First-principles data

Crystal & System & Method & Remark & Result \\
\hline
interface between SiO2 and Si(001) & Si dangling bond (backed by three Si, a model of the Pb1 centre) near the interface, 0.6 Å into the Si from interface 2, total charge 0, reaction: Si-H + H2S → Si-SH + H2 & HISS & one path at one site in one model; the reactants have a lower arrangement; not checked against measurements & barrier for the forward reaction 1.71 eV; energy of reaction (final minus initial state) -0.41 eV \\
SiO2 on strained Si0.5Ge0.5(001), lattice-matched in-plane to Si & Si dangling bond (backed by two Si and one Ge, a centre of the Pb family) near the interface, 0.9 Å into the Si0.5Ge0.5 from interface 1, total charge 0, reaction: Si• + HCl → Si-Cl + H & HISS & one path at one site in one model; a route with other bond changes is lower; the released atom ends up bonded, not free; not checked against measurements & barrier for the forward reaction 0.76 eV \\
As_2O≡Ga• near Al2O3 on cation-terminated In0.5Ga0.5As(001) & 0.5 Å into the In0.5Ga0.5As from interface 2, the lower cation-terminated (001) face of In0.5Ga0.5As against Al2O3, total charge 0, reaction: among the atoms of Ga-H + H′2, a step that breaks In-H and H-H and forms Ga-H, In-O and H-H & r2SCAN+rVV10 & one path at one site in one model; a more direct path may be much lower; the reactants have a lower arrangement; not checked against measurements & barrier for the forward reaction 0.24 eV \\
near-interfacial V_O in model 2 of an amorphous HfO2/SiO2 bilayer, both layers amorphous & 5.3 Å into the amorphous SiO2 from interface 1, total charge 0, reaction: Si-Si + H2O → Si-OH + H-Si & r²SCAN & one path at one site in one model; not checked against measurements & barrier for the forward reaction 0.98 eV; reverse activation energy 2.81 eV; energy of reaction (final minus initial state) -1.83 eV \\
ordinary Si-O bond near the interface of Al2O3 with Si(001) & 0.0 Å into the Si from interface 1, the upper (001) face of Si against Al2O3, total charge 0, reaction: Si-O + HF → Si-F + H-O & RPBE & one path at one site in one model; not checked against measurements & barrier for the forward reaction 2.17 eV; reverse activation energy 0.83 eV; energy of reaction (final minus initial state) 1.35 eV \\
Ge dangling bond with three Ge back-bonds in the near-interface region of Ge(001) covered by SiO2 & 1.1 Å into the Ge from interface 2, total charge 0, reaction: Ge• + HF → Ge-F + H & HISS & one path at one site in one model; a route with other bond changes is lower; not checked against measurements & barrier for the forward reaction 2.42 eV; reverse activation energy 0.65 eV \\
a Si dangling bond (backed by three C) near the interface of SiO2 on 4H-SiC(11-20) & 0.8 Å into the 4H-SiC from interface 1, total charge 0, reaction: Si-H + H2O → Si-OH + H2 & HSE & one path at one site in one model; more than one step, with one saddle converged; the reactants have a lower arrangement; not checked against measurements & barrier for the forward reaction 1.57 eV \\
an O vacancy near the interface of amorphous SiO2 on amorphous InGaZnO4 & 0.8 Å into the amorphous InGaZnO4 from interface 1, total charge +2, reaction: among the atoms of H in the O vacancy + H on a nearby anion, a step that breaks Zn-O, Zn-O, O-H and Si-H and forms Ga-O, Zn-O, Zn-O, O-H and Si-H & HISS & one path at one site in one model; a more direct path may be much lower; may include a change elsewhere in the stack; only one step of a longer route, starting from an intermediate; the reactants have a lower arrangement; not checked against measurements & barrier for the forward reaction 1.19 eV \\
near-interface Si dangling bond (back bonds: 2 N, 1 O) in Si4O5N2 on Si(001) & 1.9 Å into the amorphous Si4O5N2 from interface 1, total charge 0, reaction: Si-F + H2O → Si-OH + HF & HSE & one path at one site in one model; not checked against measurements & barrier for the forward reaction 2.01 eV; reverse activation energy 1.72 eV; energy of reaction (final minus initial state) 0.29 eV \\
Ge dangling bond with mixed back-bonding (two Si, one Ge) near SiO2-covered relaxed Si0.25Ge0.75(001) & 0.9 Å into the Si0.25Ge0.75 from interface 1, total charge 0, reaction: Ge• + HF → Ge-F + H & HSE & one path at one site in one model; the released atom ends up bonded, not free; an end point may not be fully relaxed; not checked against measurements & barrier for the forward reaction 1.33 eV \\
a regular Al-O bond near the interface of Al2SiO5 on GaN(0001) & 1.4 Å into the amorphous Al2SiO5 from interface 1, the Ga face, (0001), of GaN against Al2SiO5, total charge 0, reaction: among the atoms of Al-O + HF, a step that breaks O-H, O-Al, O-Al, Al-F, Al-O and Al-F and forms O-H, Al-O, Al-F and Al-O & r²SCAN & one path at one site in one model; a more direct path may be much lower; an end point may not be fully relaxed; more than one step, with one saddle converged; not checked against measurements & barrier for the forward reaction 1.04 eV \\
V_O defect in the vicinity of the interface between HfO2/SiO2 and Si0.5Ge0.5(001) coherently strained to Si & 0.3 Å into the Si0.5Ge0.5 from interface 1, the upper (001) face of Si0.5Ge0.5 against SiO2, total charge 0, reaction: Si-Si + H2O → Si-OH + H-Si & HISS & one path at one site in one model; the molecule starts bonded to another atom; not checked against measurements & barrier for the forward reaction 3.53 eV; energy of reaction (final minus initial state) 1.68 eV \\
a Ge dangling bond (backed by three Ge) near the interface of GeO2 on Ge(001) & 0.9 Å into the Ge from interface 1, total charge 0, reaction: Ge-H + HCl → Ge-Cl + H2 & r²SCAN & one path at one site in one model; not checked against measurements & barrier for the forward reaction 1.67 eV; reverse activation energy 1.07 eV; energy of reaction (final minus initial state) 0.60 eV \\
V_O near the interfaces of SiO2 on polar-terminated GaN & 1.1 Å into the amorphous SiO2 from interface 2, the N face, (000-1), of GaN against SiO2, total charge 0, reaction: Si-Si + H2O → Si-OH + H-Si & HSE & one path at one site in one model; the bonds that change differ from those named; not checked against measurements & barrier for the forward reaction 2.12 eV; reverse activation energy 1.74 eV; energy of reaction (final minus initial state) 0.37 eV \\
O vacancy defect near the interface of an amorphous SiO2 film with a β-Ga2O3(-201) substrate & 2.9 Å into the β-Ga2O3 from interface 1, total charge +2, reaction: H in the O vacancy + H on a nearby anion → the vacancy + H2 & HSE & one path at one site in one model; not checked against measurements & barrier for the forward reaction 0.63 eV; reverse activation energy 0.36 eV; energy of reaction (final minus initial state) 0.27 eV \\
single nitrogen vacancy near the interface of fully strained Al0.25Ga0.75N on (0001)-oriented GaN & 4.2 Å into the GaN from interface 1, the Ga face, (0001), of GaN against Al0.25Ga0.75N, total charge +1, reaction: the N vacancy + H2 → 2 H on its cations & HSE & one path at one site in one model; not checked against measurements & barrier for the forward reaction 0.18 eV; reverse activation energy 1.92 eV; energy of reaction (final minus initial state) -1.74 eV \\
O-vacancy defect near the interface between HfO2 and GaN(0001) & 3.0 Å into the amorphous HfO2 from interface 1, the Ga face, (0001), of GaN against HfO2, total charge +1, reaction: H in the O vacancy → the vacancy + H on a nearby anion & HISS & one path at one site in one model; not checked against measurements & barrier for the forward reaction 3.18 eV \\
Si dangling bond with three Si back-bonds in the near-interface region of Si(001) covered by HfO2 & 0.7 Å into the Si from interface 2, the lower (001) face of Si against HfO2, total charge 0, reaction: Si-H + NH3 → Si-NH2 + H2 & HSE & one path at one site in one model; an end point may not be fully relaxed; more than one step, with one saddle converged; not checked against measurements & barrier for the forward reaction 1.14 eV \\
V_O near an interface of the La-doped HfO2/SiO2/Si(001) stack & 1.0 Å into the amorphous HfO2 from interface 2, the first interface of SiO2 with HfO2, total charge 0, reaction: the O vacancy + H2 → 2 H on its cations & HSE & one path at one site in one model; not checked against measurements & barrier for the forward reaction 0.50 eV; reverse activation energy 1.09 eV; energy of reaction (final minus initial state) -0.59 eV \\
a Si dangling bond (backed by two Si and one Ge) near the interface of HfO2/SiO2 on Si0.75Ge0.25(001) strained to Si & 0.4 Å into the Si0.75Ge0.25 from interface 1, the upper (001) face of Si0.75Ge0.25 against SiO2, total charge 0, reaction: Si• + HCl → Si-Cl + H & HISS & one path at one site in one model; the released atom ends up bonded, not free; an end point may not be fully relaxed; not checked against measurements & barrier for the forward reaction 1.43 eV \\
regular Al–O bond, near-interface, Al2O3 on GaN(0001) & 1.1 Å into the amorphous Al2O3 from interface 2, the N face, (000-1), of GaN against Al2O3, total charge 0, reaction: among the atoms of Al-O + HF, a step that breaks Al-O and O-H and forms Al-O and O-H & HISS & one path at one site in one model; a more direct path may be much lower; not checked against measurements & barrier for the forward reaction 2.60 eV; reverse activation energy 2.17 eV \\